First-principles data

crystal	functional	interface distance d_int [angstrom]
Pd(001) on NiSi(210) (MnP structure)	r²SCAN+rVV10	1.22
Ba (110) coating on KBr (001)	r²SCAN+rVV10	3.51